Computed values

## cubic Mg6Ga2N in Fm-3m
HSE results
average DOS within approximately ±0.2 eV of the Fermi level: 0.382 states/eV per atom

## hexagonal ZrAuIn in P63mc
mTASK results
average DOS within approximately ±0.2 eV of the Fermi level: 0.230 states/eV per atom